DFT results

[rev-vdW-DF2] Nb(CH₃NCH₂)* dissociation to Nb* + CH₃NCH₂* over Si-terminated NbSi₂(10-12) (remark: the surface itself rearranges): dTS(Nb-N), breaking bond = 2.58 Å, magnitude of the imaginary vibrational wavenumber at the saddle point, slab kept rigid = 189 cm^-1, transition-state net Bader charge of the adsorbate = -0.48 e, ZPVE correction to the forward barrier height = -0.03 eV